Computed values

[DFT-r2SCAN] YCr2Si2 in I4/mmm, (103) surface, ending in Cr over Si: moment within spheres of topmost atoms (Cr) = 3.39 μB
[DFT-r2SCAN] PdAuF5 in P-1, (01-1) surface, ending in F over F and PdAuF: moment within spheres of topmost atoms (Pd) = 1.26 μB
[DFT-r2SCAN] MgTi5O10 in P21/m, (001) surface, ending in 2 O over MgO: moment within spheres of topmost atoms (Ti) = 0.21 μB
[DFT-r2SCAN] LaCrGe₃(0001) slab in No. 194, outermost layer a half layer of Cr, subsurface LaGe₃ and Cr: moment within spheres of topmost atoms (Cr) = 3.52 μB
[DFT-r2SCAN] Ti2V2Ru in I4/mmm, (101) surface, ending in Ti over V: moment within spheres of topmost atoms (V) = 2.11 μB
[DFT-r2SCAN] BaYMn2O5 in P4/mmm, (101) surface, ending in half a plane of Ba over O: moment within spheres of topmost atoms (Mn) = 3.82 μB
[r2SCAN+U] SrNi₂Fe(PO₄)₃(010) slab in No. 74, outermost layer a half layer of O, subsurface a half layer of SrPO₂, a half layer of O and NiO₂: moment within spheres of topmost atoms (Ni) = 1.67 μB, moment within spheres of topmost atoms (Fe) = 3.96 μB
[r2SCAN+U] BaNd₂NiO₅(100) slab in No. 71, outermost layer BaNd₂NiO₅, subsurface BaNd₂NiO₅ (remark: 4f moments left out): moment within spheres of topmost atoms (Ni) = 1.61 μB
[DFT-r2SCAN] CrNiB₃(100) slab in No. 63, outermost layer CrNiB₃, subsurface CrNiB₃: moment within spheres of topmost atoms (Cr) = 2.83 μB
[DFT-r2SCAN] full-Heusler Ni₂MnGe(110) slab, outermost layer Ni₂MnGe, subsurface Ni₂MnGe: moment within spheres of topmost atoms (Ni) = 0.39 μB, moment within spheres of topmost atoms (Mn) = 4.06 μB
[r2SCAN+rVV10] NbF₄(001) slab in No. 139, outermost layer F, subsurface NbF₂: moment within spheres of topmost atoms (Nb) = 0.40 μB
[DFT-r2SCAN] hexagonal GdInO₃(112̄0) slab, outermost layer O, subsurface 2 O, 3 In, 2 O, O and Gd₆O₆: moment within spheres of topmost atoms (Gd) = 6.85 μB
[r2SCAN+rVV10] Pd(AsF6)2 in P-1, (01-2) surface, ending in 2 F over 4 F: moment within spheres of topmost atoms (Pd) = 1.45 μB
[DFT-r2SCAN] Gd5In3O in I4/mcm, (102) surface, ending in Gd over In: moment within spheres of topmost atoms (Gd) = 7.28 μB
[DFT-r2SCAN] MAB phase Mn₂AlB₂(001) slab, outermost layer a half layer of Mn, subsurface AlB₂: moment within spheres of topmost atoms (Mn) = 3.35 μB
[r2SCAN+rVV10] CuMnTe₄(101̄) slab in No. 10, outermost layer a half layer of Cu, subsurface Te: moment within spheres of topmost atoms (Mn) = 3.44 μB
[r2SCAN+U] CoTiWO₆(21̄1̄4) slab in No. 163, outermost layer a half layer of O, subsurface O, a half layer of O and CoTiW: moment within spheres of topmost atoms (Co) = 2.48 μB
[DFT-r2SCAN] MnPt(101) slab in No. 123, outermost layer MnPt, subsurface MnPt: moment within spheres of topmost atoms (Mn) = 4.21 μB
[DFT-r2SCAN] BaMn₂P₂(001) slab in No. 139, outermost layer a half layer of Ba, subsurface P (remark: The ionisation energy lies outside the usual range, so it may be wrong): moment within spheres of topmost atoms (Mn) = 3.70 μB
[r2SCAN+rVV10] RbGdSe₂(101̄4) slab in No. 166, outermost layer Se, subsurface RbGd: moment within spheres of topmost atoms (Gd) = 6.98 μB
[DFT-r2SCAN] SrLa₂IrO₆(101̄) slab in No. 14, outermost layer O, subsurface O and O: moment within spheres of topmost atoms (Ir) = 0.42 μB
[DFT-r2SCAN] SnV4S8 in F-43m, (210) surface, ending in S over S (out of 3 S), V, 2 S (out of 3 S), V and Sn: moment within spheres of topmost atoms (V) = 0.71 μB
[r2SCAN+U] Mg₅CoO₆(131) slab in No. 12, outermost layer Mg₅CoO₆, subsurface Mg₅CoO₆: moment within spheres of topmost atoms (Co) = 2.59 μB
[DFT-r2SCAN] monoclinic FeGe(010) slab, outermost layer FeGe, subsurface FeGe: moment within spheres of topmost atoms (Fe) = 2.75 μB
[DFT-r2SCAN] YbNi₄Au(110) slab in No. 216, outermost layer a half layer of Ni, subsurface YbNi₂Au: moment within spheres of topmost atoms (Ni) = 0.69 μB, moment within spheres of topmost atoms (Yb) = 0.35 μB
[DFT-r2SCAN] AgIrF₆(101̄4) slab in No. 148, outermost layer F, subsurface F: moment within spheres of topmost atoms (Ir) = 0.86 μB
[r2SCAN+U] Y₃CoO₆(010) slab in No. 36, outermost layer 2 O, subsurface O and 3 Y: moment within spheres of topmost atoms (Co) = 2.77 μB
[DFT-r2SCAN] U₄Al₇Si₅(112) slab in No. 139, outermost layer U₄Al₇Si₅, subsurface U₄Al₇Si₅: moment within spheres of topmost atoms (U) = 2.34 μB
[r2SCAN+U] AgNiF₃(010) slab in No. 63, outermost layer Ag, subsurface 2 F: moment within spheres of topmost atoms (Ni) = 1.72 μB
[DFT-r2SCAN] LaCu₂O₄(001) slab in No. 88, outermost layer a half layer of Cu, subsurface 2 O: moment within spheres of topmost atoms (Cu) = 0.56 μB
[DFT-r2SCAN] Fe5CoAl6 in P2/m, (011) surface, ending in half a plane of Co over Al: moment within spheres of topmost atoms (Fe) = 2.75 μB
[DFT-r2SCAN] NiPt₅(103) slab in No. 123, outermost layer NiPt₅, subsurface NiPt₅: moment within spheres of topmost atoms (Pt) = 0.24 μB, moment within spheres of topmost atoms (Ni) = 1.17 μB